Crystal & Symmetry & Case & Method & Remark & Result \\
\hline
reaction NiCp(NO)* → Ni(cyclo[CCHCHCHCH])(NO)* + H* on Al/Ni-terminated NiAl(110) precovered with 3.0 (Cp) per nm² & - & surface cell area 1.64 nm² & harmonic transition-state theory on rev-vdW-DF2 & this method missed its lab check on clean surfaces' barriers; may be too fast, as any rise to the separated fragments isn't counted & log10 of the forward rate constant in s⁻¹ at 200 °C -4.6; log10 of the forward rate constant in s⁻¹ at 300 °C -1.5; log10 of the forward rate constant in s⁻¹ at 400 °C 0.7 \\
N$_{2}$H$_{4}$* + F* → NH$_{2}$NH* + HF* on Ir(211) predosed to 12.8 F per nm² & - & surface cell area 1.09 nm² & harmonic transition-state theory on RPBE//rev-vdW-DF2 & the layer rearranges into a higher form than its reference, and a lower one may exist; an adsorbed state may be short-lived & common logarithm of the rate constant of the back reaction in s⁻¹ per site, at 300 °C and unit coverages 4.1 \\
reaction AlH3(N(CH3)3)* → AlH2(N(CH3)3)* + H* on Al/Cu-terminated θ-CuAl2(101) & - & - & harmonic transition-state theory on RPBE//rev-vdW-DF2 & the path may not begin at the reactant's pose; it probably has a faster way to split & common logarithm of the rate constant of the back reaction in s⁻¹ per site, at 300 °C and unit coverages 7.4; log10 of the reactive sticking coefficient at 300 °C -3.8 \\
Rh(Me-amd)(CO)$_{2}$ + N$_{2}$H$_{4}$ → Rh(Me-amd)(NH$_{2}$)$_{2}$(CO)$_{2}$ oxidative addition in the gas phase & - & Me-amd: N,N'-dimethylacetamidinate & PW6B95-D3(BJ)//ωB97X-D3(BJ) & the same calculation in ωB97M-V missed its lab check on transition metals' reaction enthalpies & enthalpy change from reactants to products at 298 K 23.2 kJ mol⁻¹ \\
clean NiSi(010) (Pnma setting, b the shortest axis) & - & C atom (bonded to 3 H and C; one of 4 alike) of intact adsorbed Si(OEt)4, adsorption density 0.44 nm⁻² & PBEsol ΔSCF on r2SCAN+rVV10 geometries & its lab check passed, but had no case like this; the thin slab distorts; the surface is metastable, as it has a lower form & E$_{B}$(C 1s) (E$_{F}$ = 0, calibrated to one experimental line) 285.47 eV \\
InGaZnO4 & P2/m & Mg on Zn's site next to a vacancy of In, with its cations ordered, on the In site with 6 O neighbours at a mean 2.19 Å, net spin 2 μB at charge -1 and 1 μB at charge -2 & HSE06 & the same atoms are lower as another defect & (1-/2-) charge transition level above the VBM 1.27 eV; (1-/2-) charge transition level below the CBM 1.75 eV \\
AlN(0001) with NH$_{2}$ on three in four of the top Al atoms and NH$_{3}$ on the rest & - & recoil ejection of Al(NH3) from the surface, 1.00 nm² cell, 0 K, one simulation of a 23.66 eV kick along the outward normal to the whole Al(NH$_{3}$) unit, which is anchored by 3 Al-N bonds and whose Al sits 2.54 Å below the top atom & r2SCAN molecular dynamics & - & outgoing angle θ$_{out}$ measured from the normal as the Al gets clear of the surface 5 degrees; kinetic energy of the outgoing aluminum atom transverse to the surface normal as it comes free 0.01 eV; kinetic energy of the substrate when Al clears the surface 2.08 eV; maximum substrate atom displacement at the moment of Al escape 0.76 angstrom \\
the reaction Ru(C6H6)(chd)* → Ru(cyclo[CH2CHCHCHCHCH])(C6H6)* + H* on Al/Ru-terminated RuAl(110) & - & chd: 1,3-cyclohexadiene & RPBE//rev-vdW-DF2 & this method puts whole depositions too far uphill; an adsorbate's ring lies on the surface, and has nearly left its metal & surface reaction energy ΔE, each adsorbate in its own cell -0.72 eV \\
wurtzite AlN with Li on 2.08% of the cation sites and Hf on 4.17% of the cation sites & - & stress-free, one quasi-random Al45Hf2LiN48 cell, uniform polarization reversal through the layered hexagonal structure & r2SCAN & the same calculation in r2SCAN+rVV10 missed its lab check; real films switch at far lower fields & intrinsic E$_{c}$ from the steepest slope of the path (forward) 26.4 MV/cm; homogeneous-switching coercive field from the path's steepest slope, backward 26.3 MV/cm \\
amorphous Ga-Zn oxide (Ga:Zn = 1:5) & - & O atom (bonded to 4 Zn; to 5 Zn without the defect; 3.06 Å from the defect) at interstitial H (charge -1; as a hydroxyl; nearest metals Zn at 2.5 Å, Zn at 2.6 Å, Zn at 2.7 Å, Zn at 2.8 Å and Zn at 2.9 Å) & r2SCAN & not checked against measurements; a learned potential made the glass; metals trap two of the electrons, and in HSE06 such forms are almost never as stable as charge +1; includes a lasting rearrangement of the glass; without the cell's charged background, about 0.2 eV higher per unit of positive charge; with the core hole its sign may differ & initial-state O 1s core-level binding energy shift relative to the O average in the defect-free film 0.33 eV; O 1s binding energy shift without final-state effects, relative to the same atom in the absence of the defect 0.15 eV \\
GaN(0001) with 75% of the surface Ga atoms terminated by NH$_{2}$ and 25% by NH$_{3}$ & - & etch step *Ga + *NH2 + HCl(g) + H2O(g) → *Ga-Cl + H2O(g) + NH3(g) (HCl turning NH2 into NH3, with H2O as the proton's relay), 1.05 nm² surface cell & RPBE//r2SCAN+rVV10 & not checked against measurements; the polar slab has an unscreened field; the saddle may be that of another motion & activation energy from an intermediate 0.57 eV; transition state energy with respect to the separated reactants -0.01 eV; activation energy of the reverse reaction, measured from the adsorbed products 1.26 eV \\
non-crystalline In-Zn oxide of metal composition In:Zn = 5:1 & - & O atom (bonded to 4 In at 2.15 to 2.25 Å), no defects, quench #6 & LAK on r2SCAN geometries & such values missed their lab check; a learned potential made the glass & NQCC C_Q for ¹⁷O -1.56 MHz \\